Calculations on the aqueous cleavage of the Si-O bond of Si(OSiH<sub>3</sub>)(OH)<sub>2</sub>-OH (a cluster model of SiO<sub>2</sub>) by OH⁻ (3 added explicit waters, c(etchant) = 1 mol/L, along the associative path) with LC-ωPBE-D3(BJ)/SMD//B3LYP-D4 (remark: this method missed its lab check; the change with temperature is unreliable) yield a log10 of the pseudo-first-order Eyring rate constant per bond in s⁻¹ at 80 °C and 1 mol/L etchant of 4.1.
Calculations on the Sn–N bond-breaking step in wet etching of surface-oxidized tin nitride by aqueous HF with H<sub>3</sub>O⁺ (SnF<sub>3</sub>-NHSn(OH)<sub>3</sub> cluster) (1 M pre-complexed etchant, +3 explicit H2O, new metal-ligand bond forms first) with LC-ωPBE-D3(BJ)/SMD//B3LYP-D4 (remark: this method missed its lab check; the change with temperature is unreliable; the metal has fewer neighbors than in many solids, so may react far more easily than its film; the metal may hold too few waters; ωB97M-V's barriers on metals are below measured ones; forms with a further bridge, which can be much lower, were left out) yield a log10 of the per-bond transition state theory rate in s⁻¹ at 80 °C with 1 M preformed etchant complex of -1.5.
With ωB97M-V/C-PCM//B3LYP-D4, we obtain for the aqueous etch step in which acetic acid breaks the Mo-O bond of the MoO<sub>3</sub> model cluster MoO<sub>2</sub>(OH)-OMoO<sub>2</sub>OH (3 added explicit waters, c(etchant) = 1 mol/L, via initial addition of the new group to the metal) (remark: this method missed its lab check; the change with temperature is unreliable; the metal has fewer neighbors than in many solids, so may react far more easily than its film; the metal may hold too few waters; ωB97M-V's barriers on metals are below measured ones; forms with a further bridge, which can be much lower, were left out) a log10 of the pseudo-first-order Eyring rate constant per bond in s⁻¹ at 80 °C and 1 mol/L etchant of 4.3.
Calculations on the reaction of the F⁻ anion with Si(OSiH<sub>3</sub>)(OH)<sub>2</sub>–OSiH<sub>3</sub> (model compound for SiO<sub>2</sub>) that cleaves the Si–O linkage in water (etchant 1 mol dm⁻³, 1 additional explicit solvent water, associative mechanism) with DLPNO-CCSD(T)/CBS//B3LYP-D4 plus ωB97M-V/SMD solvation (remark: this method missed its lab check; the change with temperature is unreliable; with so few waters the barrier may be far off) yield a log10 of the pseudo-first-order Eyring rate constant per bond in s⁻¹ at 80 °C and 1 mol/L etchant of 5.9.
With PBE0-D3(BJ)/SMD//B3LYP-D4, we obtain for H<sub>2</sub>O<sub>2</sub>/NH<sub>3</sub> oxidation of the Ge-Ge bond in GeH(GeH<sub>3</sub>)<sub>2</sub>-GeH<sub>3</sub>, a cluster model of germanium, in water (1 mol dm⁻³ preassociated etchant, 3 further water molecules treated explicitly, oxidation in one elementary step) (remark: this method missed its lab check; the change with temperature is unreliable; ωB97M-V's barriers for Ge and SiGe are far above those from measured etch rates) a log10 of the per-bond transition state theory rate in s⁻¹ at 80 °C with 1 M preformed etchant complex of -8.1.
Calculations on the aqueous oxidation of the Si-Ge bond of Si(OH)-Ge at a corner of a ten-atom cage cut from silicon and capped with H, as on a (111) face, with Si elsewhere (a cluster model of SiGe) by HO2⁻ (1 M etchant, +3 explicit H2O, multi-step oxidation) with LC-ωPBE-D3(BJ)/SMD//B3LYP-D4 (remark: this method missed its lab check; the change with temperature is unreliable; ωB97M-V's barriers for Ge and SiGe are far above those from measured etch rates) yield a log10 of the pseudo-first-order Eyring rate constant per bond in s⁻¹ at 80 °C and 1 mol/L etchant of 3.1.
Calculations on the aqueous cleavage of the Al-O bond of Al(OH)<sub>2</sub>(H<sub>2</sub>O)-OSi(OH)<sub>3</sub> (a cluster model of a silicate of Al) by acid hydrolysis with H<sub>3</sub>O⁺ (3 more waters included explicitly, 1 mol dm⁻³ etchant, proceeds by hydrolysis) with DLPNO-CCSD(T)/CBS//B3LYP-D4 plus ωB97M-V/SMD solvation (remark: this method missed its lab check; the change with temperature is unreliable; the metal has fewer neighbors than in many solids, so may react far more easily than its film; the metal may hold too few waters; ωB97M-V's barriers on metals are below measured ones; forms with a further bridge, which can be much lower, were left out) yield a log10 of the pseudo-first-order Eyring rate constant per bond in s⁻¹ at 80 °C and 1 mol/L etchant of 5.6.
With PBE0-D3(BJ)/SMD//B3LYP-D4, we obtain for the aqueous cleavage of the Si-O bond of SiH(SiH3)2-OH (a cluster model of silicon) by acid hydrolysis with H3O⁺ (3 added explicit waters, c(etchant) = 1 mol/L, along the associative path) (remark: this method missed its lab check; the change with temperature is unreliable; probably too high, as the hydronium must stay beside the bond) a log10 of the pseudo-first-order Eyring rate constant per bond in s⁻¹ at 80 °C and 1 mol/L etchant of 3.1 and a log10 of the pseudo-first-order Eyring rate constant per bond in s⁻¹ at 160 °C and 1 mol/L etchant of 3.2.
With ωB97M-V/C-PCM//B3LYP-D4, we obtain for the splitting of Ge(SiH<sub>3</sub>)<sub>2</sub>(OH)-SiH<sub>3</sub> (model cluster for SiGe) at its Ge–Si bond by the OH⁻ anion together with the N(CH<sub>3</sub>)<sub>4</sub>⁺ cation in aqueous medium (3 additional explicit water molecules, 1 M preassociated etchant, associative pathway) (remark: this method missed its lab check; the change with temperature is unreliable; ωB97M-V's barriers for Ge and SiGe are far above those from measured etch rates) a log10 of the per-bond transition state theory rate in s⁻¹ at 80 °C with 1 M preformed etchant complex of -0.8.
With PBE0-D3(BJ)/SMD//B3LYP-D4, we obtain for the aqueous cleavage of the Si-O bond of Si(OSiH3)2(CH3)-OSiH3 (a cluster model of a low-k organosilicate) by H3PO4 (3 further explicit waters, etchant at 1 mol/L, associative path) (remark: this method missed its lab check; the change with temperature is unreliable) a log10 of the pseudo-first-order Eyring rate constant per bond in s⁻¹ at 160 °C and 1 mol/L etchant of -1.2.
With ωB97M-V/C-PCM//B3LYP-D4, we obtain for Sn-O bond breaking by H<sub>3</sub>PO<sub>4</sub>(aq) in SnO<sub>2</sub> modeled as a Sn(OH)<sub>3</sub>-OSn(OH)<sub>3</sub> cluster (2 added explicit waters, c(etchant) = 1 mol/L, via initial addition of the new group to the metal) (remark: this method missed its lab check; the change with temperature is unreliable; rough, as its top isn't a saddle; the metal has fewer neighbors than in many solids, so may react far more easily than its film; the metal may hold too few waters; ωB97M-V's barriers on metals are below measured ones; forms with a further bridge, which can be much lower, were left out) a log10 of the pseudo-first-order Eyring rate constant per bond in s⁻¹ at 80 °C and 1 mol/L etchant of 4.2 and a log10 of the pseudo-first-order Eyring rate constant per bond in s⁻¹ at 160 °C and 1 mol/L etchant of 5.9.
Calculations on the wet-etch step in which F⁻, with NH<sub>4</sub>⁺ present, breaks the Si-Si bond of SiHF-Si on an edge of a ten-atom silicon cluster terminated by H (cluster model of the (100) Si face), in aqueous solution (3 additional explicit water molecules, 1 M preassociated etchant, associative pathway) with r2SCAN-D4/SMD//B3LYP-D4 (remark: this method missed its lab check; the change with temperature is unreliable; B3LYP-D4 and ωB97M-V disagree, so the saddle may be misplaced) yield a log10 of the per-bond transition state theory rate in s⁻¹ at 80 °C with 1 M preformed etchant complex of 2.5.
With PBE0-D3(BJ)/SMD//B3LYP-D4, we obtain for Si–H bond cleavage in SiF<sub>3</sub>-H by NH<sub>2</sub>O⁻ in aqueous solution (3 added explicit waters, c(etchant) = 1 mol/L, along the associative path) (remark: this method missed its lab check; the change with temperature is unreliable) a log10 of the pseudo-first-order Eyring rate constant per bond in s⁻¹ at 80 °C and 1 mol/L etchant of 5.7.
Calculations on hydrolytic cleavage of the gallium–oxygen bond of the Ga<sub>2</sub>O<sub>3</sub> model compound Ga(OH)<sub>2</sub>(H<sub>2</sub>O)-OGa(OH)<sub>2</sub>(H<sub>2</sub>O) by H<sub>3</sub>O⁺ in aqueous acid (3 more waters included explicitly, 1 mol dm⁻³ etchant, proceeds by hydrolysis) with ωB97M-V/C-PCM//B3LYP-D4 (remark: this method missed its lab check; the change with temperature is unreliable; the metal has fewer neighbors than in many solids, so may react far more easily than its film; the metal may hold too few waters; ωB97M-V's barriers on metals are below measured ones; forms with a further bridge, which can be much lower, were left out) yield a log10 of the pseudo-first-order Eyring rate constant per bond in s⁻¹ at 80 °C and 1 mol/L etchant of 4.9 and a log10 of the pseudo-first-order Eyring rate constant per bond in s⁻¹ at 160 °C and 1 mol/L etchant of 6.2.
With r2SCAN-D4/SMD//B3LYP-D4, we obtain for the reaction of the F⁻ anion with SiF<sub>3</sub>–Ge(SiH<sub>3</sub>)<sub>3</sub> (model compound for SiGe) that cleaves the Si–Ge linkage in water (3 added explicit waters, c(etchant) = 1 mol/L, along the associative path) (remark: this method missed its lab check; the change with temperature is unreliable; rough, as its top isn't a saddle; ωB97M-V's barriers for Ge and SiGe are far above those from measured etch rates) a log10 of the pseudo-first-order Eyring rate constant per bond in s⁻¹ at 80 °C and 1 mol/L etchant of 7.4.
With LC-ωPBE-D3(BJ)/SMD//B3LYP-D4, we obtain for the aqueous cleavage of the In-O bond of In(OH)2(H2O)-OZn(OH)(H2O)2 (a cluster model of an oxide of In, Ga, Zn or Sn, such as IGZO or ITO) by F⁻ (3 added explicit waters, c(etchant) = 1 mol/L, via initial addition of the new group to the metal) (remark: this method missed its lab check; the change with temperature is unreliable; the metal has fewer neighbors than in many solids, so may react far more easily than its film; the metal may hold too few waters; ωB97M-V's barriers on metals are below measured ones; forms with a further bridge, which can be much lower, were left out) a log10 of the pseudo-first-order Eyring rate constant per bond in s⁻¹ at 80 °C and 1 mol/L etchant of 6.1.
With PBE0-D3(BJ)/SMD//B3LYP-D4, we obtain for the aqueous cleavage of the Si-O bond of SiF3-OAl(OH)3⁻ (a cluster model of a silicate of Al) by HF with H3O⁺ (3 additional explicit water molecules, 1 M preassociated etchant, associative pathway) (remark: this method missed its lab check; the change with temperature is unreliable; the metal has fewer neighbors than in many solids, so may react far more easily than its film; the metal may hold too few waters; forms with a further bridge, which can be much lower, were left out) a log10 of the per-bond transition state theory rate in s⁻¹ at 80 °C with 1 M preformed etchant complex of 6.9.
With PBE0-D3(BJ)/SMD//B3LYP-D4, we obtain for reaction of Sn(CH<sub>3</sub>)(OH)<sub>2</sub>-OSn(OH)<sub>2</sub>CH<sub>3</sub> with HF<sub>2</sub>⁻ in water breaking the Sn-O bond (cluster model of a tin-oxo resist) (3 added explicit waters, c(etchant) = 1 mol/L, via initial addition of the new group to the metal) (remark: this method missed its lab check; the metal has fewer neighbors than in many solids, so may react far more easily than its film; the metal may hold too few waters; ωB97M-V's barriers on metals are below measured ones; forms with a further bridge, which can be much lower, were left out) a log10 of the pseudo-first-order Eyring rate constant per bond in s⁻¹ at 25 °C and 1 mol/L etchant of 8.3.
Calculations on hydrolytic cleavage of the zirconium–oxygen bond of the ZrO<sub>2</sub> model compound Zr(OH)<sub>3</sub>-OZr(OH)<sub>3</sub> by H<sub>3</sub>O⁺ in aqueous acid (4 more waters included explicitly, 1 mol dm⁻³ etchant, proceeds by hydrolysis) with LC-ωPBE-D3(BJ)/SMD//B3LYP-D4 (remark: this method missed its lab check; the change with temperature is unreliable; the metal has fewer neighbors than in many solids, so may react far more easily than its film; the metal may hold too few waters; ωB97M-V's barriers on metals are below measured ones; forms with a further bridge, which can be much lower, were left out) yield a log10 of the pseudo-first-order Eyring rate constant per bond in s⁻¹ at 80 °C and 1 mol/L etchant of 4.9 and a log10 of the pseudo-first-order Eyring rate constant per bond in s⁻¹ at 160 °C and 1 mol/L etchant of 6.3.
With r2SCAN-D4/SMD//B3LYP-D4, we obtain for the aqueous cleavage of the Ge-Ge bond of Ge(OGeH3)3-GeH3 (a cluster model of germanium under its native oxide) by HF (3 further explicit waters, etchant at 1 mol/L, associative path) (remark: this method missed its lab check; the change with temperature is unreliable; ωB97M-V's barriers for Ge and SiGe are far above those from measured etch rates) a log10 of the pseudo-first-order Eyring rate constant per bond in s⁻¹ at 80 °C and 1 mol/L etchant of -10.9.
Calculations on the reaction in water of the H<sub>2</sub>PO<sub>4</sub>⁻ anion with the silicon nitride model compound Si(NH<sub>2</sub>)(OH)<sub>2</sub>-N(SiH<sub>3</sub>)<sub>2</sub> to break the Si–N bond (3 added explicit waters, c(etchant) = 1 mol/L, along the associative path) with LC-ωPBE-D3(BJ)/SMD//B3LYP-D4 (remark: this method missed its lab check; the change with temperature is unreliable; probably overstates the barrier, as another protonated group would leave first; ωB97M-V's Si-N barriers are far below those from measured etch rates) yield a log10 of the pseudo-first-order Eyring rate constant per bond in s⁻¹ at 80 °C and 1 mol/L etchant of 6.6 and a log10 of the pseudo-first-order Eyring rate constant per bond in s⁻¹ at 160 °C and 1 mol/L etchant of 6.9.
Calculations on the Ge-Ge bond oxidation by aqueous H<sub>2</sub>O<sub>2</sub> in wet etching of germanium (modeled as a Ge(OH)<sub>2</sub>F-GeH<sub>3</sub> cluster) (1 M etchant, +3 explicit H2O, multi-step oxidation) with r2SCAN-D4/SMD//B3LYP-D4 (remark: this method missed its lab check; the change with temperature is unreliable; ωB97M-V's barriers for Ge and SiGe are far above those from measured etch rates) yield a log10 of the pseudo-first-order Eyring rate constant per bond in s⁻¹ at 80 °C and 1 mol/L etchant of 2.3.
With ωB97M-V/C-PCM//B3LYP-D4, we obtain for Sn-O bond cleavage of the Sn(OH)<sub>3</sub>-OIn(OH)<sub>2</sub>(H<sub>2</sub>O) cluster for an oxide of In, Ga, Zn or Sn such as IGZO or ITO, by HCl in aqueous solution (1 M pre-complexed etchant, +3 explicit H2O, new metal-ligand bond forms first) (remark: this method missed its lab check; the change with temperature is unreliable; the metal has fewer neighbors than in many solids, so may react far more easily than its film; the metal may hold too few waters; ωB97M-V's barriers on metals are below measured ones; forms with a further bridge, which can be much lower, were left out) a log10 of the per-bond transition state theory rate in s⁻¹ at 80 °C with 1 M preformed etchant complex of 6.7.
Calculations on the aqueous cleavage of the Si-H bond of SiH(CH3)2-H (a cluster model of hydrogen-rich SiC or SiCO) by HF (3 further explicit waters, etchant at 1 mol/L, direct path with no adduct) with r2SCAN-D4/SMD//B3LYP-D4 (remark: this method missed its lab check; the change with temperature is unreliable) yield a log10 of the pseudo-first-order Eyring rate constant per bond in s⁻¹ at 80 °C and 1 mol/L etchant of -2.7.
Calculations on the aqueous cleavage of the Si-H bond of Si(OH)3-H by water (helped by NH3) (3 further explicit waters, etchant at 1 mol/L, associative path) with ωB97M-V/C-PCM//B3LYP-D4 (remark: this method missed its lab check; the change with temperature is unreliable) yield a log10 of the pseudo-first-order Eyring rate constant per bond in s⁻¹ at 80 °C and 1 mol/L etchant of -0.8.
Calculations on the reaction in water in which HOCl oxidizes the Si–H bond of Si(SiH<sub>3</sub>)<sub>3</sub>–H (a molecular model of silicon) (extra explicit H2O: 3, etchant: 1 mol/L, mechanism: one-step oxidation) with r2SCAN-D4/SMD//B3LYP-D4 (remark: this method missed its lab check; another saddle is lower in this method; only the oxidant's O transfer was searched, and its Cl transfer may be much faster) yield a log10 of the pseudo-first-order Eyring rate constant per bond in s⁻¹ at 25 °C and 1 mol/L etchant of -2.0.
Calculations on the aqueous cleavage of the Si-Si bond of SiH2(SiH3)-SiH3 (a cluster model of silicon) by water (6 further explicit waters, in pure water, direct path with no adduct) with LC-ωPBE-D3(BJ)/SMD//B3LYP-D4 (remark: this method missed its lab check; the change with temperature is unreliable) yield a base-10 logarithm of the per-bond Eyring rate (s⁻¹) in neat water at 80 °C of -7.0 and a base-10 logarithm of the per-bond Eyring rate (s⁻¹) in neat water at 160 °C of -4.9.
Calculations on Zr-O bond breaking by HF(aq) in ZrO<sub>2</sub> modeled as a Zr(OH)<sub>3</sub>-OZr(OH)<sub>3</sub> cluster (6 added explicit waters, c(etchant) = 1 mol/L, via initial addition of the new group to the metal) with PBE0-D3(BJ)/SMD//B3LYP-D4 (remark: this method missed its lab check; the change with temperature is unreliable; the vibrations don't confirm a saddle; the metal has fewer neighbors than in many solids, so may react far more easily than its film; the metal may hold too few waters; ωB97M-V's barriers on metals are below measured ones; forms with a further bridge, which can be much lower, were left out) yield a log10 of the pseudo-first-order Eyring rate constant per bond in s⁻¹ at 80 °C and 1 mol/L etchant of 7.1.
With LC-ωPBE-D3(BJ)/SMD//B3LYP-D4, we obtain for the aqueous Ti(OH)<sub>3</sub>-OTi(OH)<sub>3</sub> + HF + H<sub>3</sub>O⁺ reaction (Ti–O cleavage, TiO<sub>2</sub> cluster model) (1 M pre-complexed etchant, +3 explicit H2O, new metal-ligand bond forms first) (remark: this method missed its lab check; the change with temperature is unreliable; rough, as its top isn't a saddle; the metal has fewer neighbors than in many solids, so may react far more easily than its film; the metal may hold too few waters; ωB97M-V's barriers on metals are below measured ones; forms with a further bridge, which can be much lower, were left out) a log10 of the per-bond transition state theory rate in s⁻¹ at 80 °C with 1 M preformed etchant complex of 6.5.
With r2SCAN-D4/SMD//B3LYP-D4, we obtain for the splitting of Si(OH)<sub>3</sub>-GeH<sub>3</sub> (model cluster for SiGe) at its Si–Ge bond by the HF<sub>2</sub>⁻ anion together with the NH<sub>4</sub>⁺ cation in aqueous medium (3 additional explicit water molecules, 1 M preassociated etchant, associative pathway) (remark: this method missed its lab check; the change with temperature is unreliable; ωB97M-V's barriers for Ge and SiGe are far above those from measured etch rates) a log10 of the per-bond transition state theory rate in s⁻¹ at 80 °C with 1 M preformed etchant complex of 5.3.
Calculations on aqueous-phase Si–Br bond breaking induced by the OH⁻ ion in Si(SiH<sub>3</sub>)<sub>3</sub>–Br (model cluster for halogen-etched silicon) (3 extra explicit H2O, [etchant] = 1 M, direct route, no adduct) with LC-ωPBE-D3(BJ)/SMD//B3LYP-D4 (remark: this method missed its lab check; the change with temperature is unreliable; rough, as its top isn't a saddle) yield a log10 of the pseudo-first-order Eyring rate constant per bond in s⁻¹ at 80 °C and 1 mol/L etchant of 6.4.
Calculations on the aqueous cleavage of the Zr-O bond of Zr(OSiH3)2(OH)-OSiH3 (a cluster model of a silicate of Zr) by HF (3 further explicit waters, etchant at 1 mol/L, a path on which the metal first binds the new group) with PBE0-D3(BJ)/SMD//B3LYP-D4 (remark: this method missed its lab check; the change with temperature is unreliable; the metal has fewer neighbors than in many solids, so may react far more easily than its film; the metal may hold too few waters; ωB97M-V's barriers on metals are below measured ones; forms with a further bridge, which can be much lower, were left out) yield a log10 of the pseudo-first-order Eyring rate constant per bond in s⁻¹ at 80 °C and 1 mol/L etchant of 5.5.